Simulation summary

Compound  Space group  System  Theory  Remark  Result
MgZnO2 (Pmc21) with Hf on 12.5% of the Zn sites (2.6×10²¹ cm⁻³)  -  ordered alloy, periodic array of neutral dopants, at the undoped r2SCAN lattice, no spin-orbit coupling  TASK on r2SCAN geometries  not checked against measurements; the host is distorted throughout the cell  v$_{doped}$/v$_{undoped}$ (conduction band velocity, supercell folding corrected, at the filling level for one electron per dopant) 0.70; retained spectral weight (unfolded conduction band, at the level for 1 electron/dopant) 64 %; relative Hf weight in conduction-band states at the one-electron-per-dopant filling level 3.8 %; replaced-atom character of the undoped conduction band at the energy corresponding to a filling of one electron per dopant 4.3 %
In-Ga-Zn oxide (amorphous, 1:3:2 metal atomic ratio)  -  O atom (bonded to 2 Ga and 1 Zn; 2.84 Å from the defect) at interstitial H (charge +1; as a hydroxyl; nearest metals Zn at 2.3 Å, Ga at 2.3 Å, Zn at 2.8 Å, Ga at 2.9 Å and Ga at 3.0 Å)  r²SCAN  not checked against measurements; a learned potential made the glass; includes a lasting rearrangement of the glass; without the cell's charged background, about 0.2 eV higher per unit of positive charge; with the core hole its sign may differ  initial-state oxygen 1s core-electron binding energy minus its mean value in the film without defects 0.89 eV; defect-induced initial-state shift in the O 1s binding energy of the same atom 0.04 eV
Ga-vacancy defect near the interface of a pseudomorphically strained Al$_{0.25}$Ga$_{0.75}$N epilayer on GaN(0001)  -  4.2 Å into the GaN from interface 2, the N face, (000-1), of GaN against Al0.25Ga0.75N, at a site bonded to 4 N  r²SCAN  one site in one model; the same calculation in HSE06 missed its lab check  effective correlation energy U_eff at charge state -1 0.39 eV; effective correlation energy U_eff at charge state -2 0.42 eV
polar o-ZrO$_{2}$ with 12.5% of the cations replaced by Ti  -  (111) film at 0% biaxial strain, one quasi-random Zr28Ti4O64 cell, lowest unconstrained path found for polarization reversal in 32 formula units  LDA  not checked against measurements  transition-state energy for polarization switching, relative to the initial polar state 26.4 meV per formula unit
single GeS sheet adopting the SnS crystal structure  -  at +2% strain along the armchair axis with the other axis held, in a form that is relaxed from a start with the two planes slid opposite ways, and the metals close together between the chalcogens, on the polar form's lattice  LDA  not checked against measurements  E − E$_{polar}$ 88.69 meV per 4-atom cell
Si–N bond cleavage by aqueous NH$_{2}$O⁻ in the silicon nitride cluster model Si(NH$_{2}$)$_{3}$-N(SiH$_{3}$)$_{2}$  -  3 further explicit waters, etchant at 1 mol/L, associative path  ωB97M-V/C-PCM//B3LYP-D4  this method missed its lab check; no saddle was found, so a constrained structure stands in for it  ΔG$_{TS1}$ relative to the sum of the isolated reactants (Si–O bond making, T = 25 °C) 39.2 kJ/mol
thermal ALD of Ni2Si on Ni-terminated δ-Ni2Si(100) (axes b < a < c) from Ni(iPr-amd)2, then SiH3N(CH3)2  -  doses: 10 Pa for 2 s then 100 Pa for 10 s, with 5 s purges, iPr-amd: N,N'-diisopropylacetamidinate  a mean-field microkinetic model on rev-vdW-DF2 (worse than guessing on published processes)  this model missed its lab check; growth from the precursor alone may be false; the model has no sink for the precursor's carbon, so any that stays limits growth; saturation is unsure, as dense layers rebuild the surface; self-limited growth, off the film's composition, with solid C favoured; not yet steady  net Ni GPC at 200 °C 3.5 atoms/nm²; net Si GPC at 200 °C 6.9 atoms/nm²
a single Sb adatom at a close-packed step of fcc Co(100)  -  -  transition-state theory on RPBE  the same calculation in r2SCAN+rVV10 missed its lab check on barriers  per-path rate constant for adatom hopping on the terrace at 25 °C 320 s⁻¹; per-path rate constant for adatom hopping on the terrace at 100 °C 30000 s⁻¹; per-path rate constant for adatom hopping on the terrace at 250 °C 5.4e+06 s⁻¹; per-path rate constant for adatom hopping on the terrace at 400 °C 9.6e+07 s⁻¹
a-Si$_{2}$N$_{2}$O whose surface holds 1.7 NH$_{2}$, 3.4 OH and 3.4 NH per nm²  -  surface O atom (bonded to H and Si, and to Hf of the adsorbate; donating an H bond to O; 1.1 Å below the adsorbate-free surface's top heavy atom) beside intact adsorbed Hf(NMe2)4, coverage 0.85 per nm²  HSE06 ΔSCF on r2SCAN+rVV10 geometries  its lab check passed, but had no case like this; one small patch, and a learned potential made the glass; the surface is metastable, as it has a lower form  O 1s binding energy (referenced to the vacuum level of the adsorbate-free surface, calibrated to one measured line) 537.19 eV; O 1s relative binding energy (substrate line set to zero) 0.87 eV
single Y impurity atom in glassy SiO$_{2}$ with 1 OH group to 6 Si  -  Fermi level at mid-gap  DD-PBE0 on r2SCAN geometries  not checked against measurements; the glass is a bond-switching model  energetically favoured charge state 1 e
thermal ALD of NiSi on Ni/Si-terminated NiSi(010) (axes b < a < c) from Ni(iPr-amd)2, then SiH2I2  -  doses: 10 Pa for 2 s then 100 Pa for 10 s, with 5 s purges, iPr-amd: N,N'-diisopropylacetamidinate  a mean-field microkinetic model on rev-vdW-DF2 (worse than guessing on published processes)  this model missed its lab check; growth from the precursor alone may be false; the precursor already loosens a ligand as it lands; the model has no sink for the precursor's carbon, so any that stays limits growth; some by-products' volatility is assumed; saturation is unsure, as dense layers rebuild the surface; no growth of NiSi, with solid Si3N4 favoured; that may be false, as this functional puts deposition too far uphill  net Ni GPC at 300 °C 0.00 atoms/nm²; net Si GPC at 300 °C 0.00 atoms/nm²; net Ni GPC at 400 °C 0.10 atoms/nm²; net Si GPC at 400 °C 0.21 atoms/nm²
Ta  Im$\bar{3}$m, #229  Zn_Ta at the 71° mixed 1/2⟨111⟩ dislocation, Burgers vector 1/2⟨111⟩, line along ⟨111⟩, glide plane (110), one defect per 8.5 Å of line  PBEsol  -  d$_{NN}$(Zn) at the dislocation core 2.56 Å; net charge of Zn at the dislocation core from Löwdin population analysis 1.14 e; core-centre distance of the minimum-energy site 1.4 Å; excess Voronoi volume of its most stable site in the clean dislocation core -4.4 %
a-InGaZnO$_{4}$  -  O atom (of a hydroxyl; neighbours In at 2.05 Å (which has 6 O), In at 2.12 Å (6 O); H at 0.978 Å; 0.98 Å from the defect) at interstitial H (charge +1; as a hydroxyl; nearest metals Ga at 2.3 Å, In at 2.5 Å, Zn at 2.5 Å, In at 2.8 Å and In at 3.4 Å)  r2SCAN with a full core hole  such values missed their lab check; a learned potential made the glass; includes a lasting rearrangement of the glass  defect-induced shift of the same atom's O K-edge onset 1.40 eV; O K-edge absorption centroid shift relative to the same atom without the defect 0.97 eV
(110)-oriented tungsten with 4.7 × 10¹⁴ fluorine atoms/cm² added to its bare surface  -  recoil ejection of WF from the surface, kick along the outward normal to the group WF as a whole with ligands that it shared with its neighbours, which has 10 W-W, 1 W-F and 1 F-W bonds to the surface and whose W lies 1.52 Å below the highest atom, 0.85 nm² cell at 0 K, one trajectory after a recoil of 11.75 eV  r2SCAN molecular dynamics  -  rise in potential energy 175.04 fs into the simulation 9.61 eV; rise in potential energy 233.88 fs into the simulation 9.83 eV
wurtzite GaN with 16.7% Zn and 16.7% Ge on the cation sublattice  -  stress-free, one quasi-random Ga32Zn8Ge8N48 cell, lowest unconstrained path found for polarization reversal in 48 formula units  HSE06 on r2SCAN+rVV10 geometries  -  computed band-gap energy (at the transition state) 2.11 eV
the aqueous cleavage of the Si-N bond of Si(NH2)(OH)2-N(SiH3)2 (a cluster model of silicon nitride) by HF with H3PO4  -  3 further explicit waters, etchant at 1 mol/L, its parts already together, associative path  ωB97M-V/C-PCM//B3LYP-D4  this method missed its lab check  Gibbs free energy change from the separated reactants to the product complex at 25 °C -55.1 kJ/mol
amorphous In-Ga-Zn oxide (In:Ga:Zn = 3:1:1)  -  O atom (bonded to 2 In and 1 Zn; 3.32 Å from the defect) at an O vacancy with one H 2.2 Å away (charge -1; as H on metal; the missing O was bonded to 2 In and 1 Zn; the metals nearest to the vacant site are In at 1.6 Å, Zn at 1.7 Å, In at 2.4 Å, Ga at 3.3 Å and In at 3.5 Å)  r²SCAN  such values missed their lab check; a learned potential made the glass; it may ionize in a larger cell; metals trap two of the electrons, and in HSE06 such forms are almost never as stable as charge +1  nuclear quadrupole coupling constant C_Q of ¹⁷O 5.20 MHz; quadrupole asymmetry parameter η 0.47
Si  Fd$\bar{3}$m, #227  Lomer edge dislocation with an Be interstitial, Burgers vector 1/2⟨110⟩, line along ⟨110⟩, glide plane (001), core structure: 5/7 ring, one defect per 15.4 Å of line  r²SCAN  not checked against measurements; the crystal between the cell's cores is strongly sheared  (+2/+1) transition level above the bulk valence band maximum for the defect in bulk material 0.14 eV; (+1/0) transition level above the bulk valence band maximum for the defect in bulk material 0.55 eV
Ru$_{2}$Al$_{3}$  I4/mmm, #139  gold at the ruthenium position, rich limits set by the pure elements or spontaneous vacancies, ignoring other compounds  RPBE on r2SCAN geometries  not checked against measurements  Au impurity formation energy in the Ru-rich limit, referenced to bulk Au 0.69 eV; Au impurity formation energy in the Al-rich limit, referenced to bulk Au -0.99 eV
Ge  -  complex formed by a vacancy and fluorine at an interstitial site, at the measured lattice, charge -1, spin 1, about Cs symmetry, nucleus: F with 1 Ge at 1.81 Å, part of the defect, 2.73 Å from the atom with the most spin  DD-PBE0 on HSE06 geometries  the ground state is unsure; probably depends on the cell's size  Fermi contact hyperfine constant for ¹⁹F 47.8 MHz; anisotropic ¹⁹F hyperfine constant b (A∥ = a + 2b) -7.63 MHz; atomic spin population (Voronoi partitioning) 0.048 electrons
interstitial oxygen close to the interface of amorphous Al$_{2}$O$_{3}$ with the (001) face of In$_{2}$O$_{3}$ in the bixbyite structure  -  0.0 Å into the amorphous Al2O3 from interface 2, bonded to 1 Al + 1 In + 1 O at charge +2, bonded to 4 In at charge -2, Fermi level at the VBM of bixbyite In2O3, against O2 molecules  HISS  one site in one model; the defect moves or rebonds away from this site; its depth differs with its charge; not checked against measurements  ΔE$_{f}$, charge state -1 4.87 eV; ΔE$_{f}$, charge state -2 7.43 eV
H$_{2}$* → 2 H* on Al/Ir-terminated IrAl(110) with 4.9 I atoms per nm² preadsorbed  -  1.02 nm² cell  harmonic transition-state theory on r2SCAN+rVV10//rev-vdW-DF2  the same calculation in rev-vdW-DF2 missed its lab check on clean surfaces' barriers; it may split as it lands  lg(k$_{fwd}$/s⁻¹) at 200 °C 0.1; lg(k$_{fwd}$/s⁻¹) at 300 °C 1.9; lg(k$_{fwd}$/s⁻¹) at 400 °C 3.1
C-substituted InAlP$_{2}$ (P-4m2, 12.5% of the Al sublattice, dopant concentration 1.4×10²¹ cm⁻³)  -  ordered alloy, periodic array of neutral dopants, at the undoped r2SCAN lattice, site symmetry m, no spin-orbit coupling  HSE06 on r2SCAN geometries  not checked against measurements; another form is close in energy, and other methods may prefer it; the valence band edge is ill-defined  doping-induced shift of the lowest level of the split valence band edge (majority spin) 0.021 eV; share of the majority-spin VBM spectral weight carried by the lowest split level 45 %; doping-induced shift of the second-lowest level of the split valence band edge (majority spin) 0.100 eV; majority-spin spectral weight carried by the second-lowest level arising from the splitting of the valence band maximum (VBM) 12 %; doping-induced shift of the third-lowest level of the split top of the valence band, majority-spin 0.560 eV; spectral weight of the third-lowest level into which the valence band edge splits, majority spin 25 %
diamond(111) with every top-layer C capped by a single H  -  etch step (*C)3CH + F(g) → (*C)3C• + HF(g) (F• taking H), 0.88 nm² cell  HSE06-D3(BJ)//r2SCAN+rVV10  this method missed its lab check on barriers; no saddle was found; semilocal DFT tends to lower or remove radicals' barriers  overall barrier height with desorption, max(E$_{j}$ − E$_{i}$) for state j after state i 0.42 eV
reaction MoI$_{4}$* + Si* → MoI$_{3}$* + SiI* on Si-terminated Mo$_{3}$Si(110) precovered with 8.9 Si per nm²  -  1.35 nm² cell  harmonic transition-state theory on optB88-vdW//rev-vdW-DF2  the same calculation in rev-vdW-DF2 missed its lab check on clean surfaces' barriers; may be too fast, as any rise to the separated fragments isn't counted  log10 of the forward rate constant in site⁻¹ s⁻¹ at 200 °C and unit coverages 7.4; log10 of the forward rate constant in site⁻¹ s⁻¹ at 300 °C and unit coverages 8.3; log10 of the forward rate constant in site⁻¹ s⁻¹ at 400 °C and unit coverages 9.0
HfZrO4  P21  Li on Zr's site, an ordered alloy  r²SCAN  -  N$_{unpaired}$ (q = +2) 1; N$_{unpaired}$ (q = +1) 0.0; N$_{unpaired}$ (q = -1) 0.0; N$_{unpaired}$ (q = -3) 0.0; on-site magnetic moment of Li in the +2 charge state, integrated over the PAW sphere 0.00 μ_B
BAs  F-43m  Fe on B's site at the As core of the 30° Shockley partial, Burgers vector 1/6⟨112⟩, line along ⟨110⟩, glide plane (111), core structure: glide set, with its core atoms paired along the line, one defect per 13.5 Å of line  dielectric-dependent r2SCAN hybrid on r2SCAN geometries  the same calculation in r2SCAN missed its lab check in Si; the core shifts or is rebuilt, so it depends on the defects' spacing; includes the potential of a charged line, which depends on the cell  defect–dislocation binding energy at midgap E$_{F}$, q = -2 at the core and q = -1 in the bulk, positive for attraction 1.54 eV
β-Si$_{3}$N$_{4}$(10$\bar{1}$0) (NH$_{2}$: 4.5 nm⁻², NH: 4.5 nm⁻²)  -  etch step (*N)2Si(OH)2 + H2O(g) → (*N)Si(OH)3 + *NH (H2O breaking the Si-N back bond; once the site has reacted with 1 H2O), 1.32 nm² cell  transition-state theory on RPBE//r2SCAN+rVV10  r2SCAN+rVV10 missed its lab check on barriers; a lower path may exist  common logarithm of the rate in s⁻¹ per empty site for crossing the barrier from the gas at 1 Torr and 25 °C -32.3; common logarithm of the rate in s⁻¹ per empty site for crossing the barrier from the gas at 1 Torr and 250 °C -17.6; common logarithm of the rate in s⁻¹ per empty site for crossing the barrier from the gas at 1 Torr and 600 °C -9.7; common logarithm of the rate coefficient in s⁻¹ for crossing the barrier from the adsorbed state at 25 °C -25.5; common logarithm of the rate coefficient in s⁻¹ for crossing the barrier from the adsorbed state at 250 °C -9.5
HF-induced splitting of Si(GeH$_{3}$)$_{3}$-OH (SiGe model cluster) at its Si–O bond with H$_{3}$O⁺ as co-reactant under aqueous conditions  -  3 further explicit waters, etchant at 1 mol/L, its parts already together, associative path  LC-ωPBE-D3(BJ)/SMD//B3LYP-D4  this method missed its lab check; the change with temperature is unreliable; rough, as its top isn't a saddle  log10(k$_{Eyring}$/s⁻¹) per bond at 80 °C with 1 mol/L pre-associated etchant 4.9
SrTiO$_{3}$ (amorphous)  -  reaction Ti-O + NH3 → Ti-NH2 + H-O of one molecule with one Ti-O bond, at one 1.98 Å bond picked for a low transition state and for a low product, with the attacked Ti bonded to 5 O, and the leaving O to 3 Ti and 1 Sr at angles of 96°, 107° and 156° to the bond  transition-state theory on r2SCAN+rVV10  not checked against measurements; a learned potential made the glass; other bonds change too; may be several orders of magnitude too high; the search is unsure in glasses with a metal; the attacked bond doesn't fully break; no tunnelling or back reaction  log₁₀ of the elementary-step rate constant in s⁻¹ once the molecule has reached the bond, at 25 °C 12.2; log10 per-bond rate (s⁻¹, equilibrated with 1 bar of gas, 25 °C) 2.8
α-cristobalite SiO$_{2}$(101) slab terminated with Cl at an areal density of 4.9 nm⁻²  -  etch step (*O)3SiCl + HF(g) + NH3(g) → (*O)2SiClF + *OH + NH3(g) (HF breaking the Si-O back bond, with NH3 as the proton's relay), 1.63 nm² cell  HSE06-D3(BJ)//r2SCAN+rVV10  r2SCAN+rVV10 missed its lab check on barriers; a better way to the gas may need less  overall barrier height (greatest energy of any state above any preceding one, desorption steps included) 1.15 eV
aqueous SiH$_{2}$(GeH$_{3}$)-OH + F⁻ reaction (Si–O cleavage, SiGe cluster model)  -  3 further explicit waters, etchant at 1 mol/L, associative path  ωB97M-V/SMD//B3LYP-D4  this method missed its lab check  ΔG(separated reactants → reactant complex) at 25 °C 21.2 kJ/mol; relative Gibbs energy of the intermediate adduct (25 °C, separated reactants taken as zero) 30.2 kJ/mol